[RPBE] Li₂TaSbO₆ in R3 (remark: doubtful): hole eff. mass (directional harmonic avg.) = 2.333 m_e